According to PBEsol, F_N in the TiN(001)/m-HfO₂(010)/TiN(001) stack with 7.5 excess O per nm² (electrode termination layer at interface 1, number of Ti neighbours = 5, sheet density 9.4×10¹³/cm²) (remark: one site in one model) has a qB(F), the net Bader charge of -0.80 e.